First-principles data

We ran ωB97X-D3(BJ) on the reactant complex of the gas-phase ligand exchange Al(CH3)F2 + Al(CH3)3 → Al(CH3)2F + Al(CH3)2F (in the singlet electronic state) and found that its Al-F distance (bond that the reaction forms) is 3.52 Å and its Al-F Mayer bond order (bond that the reaction forms) is 0.00.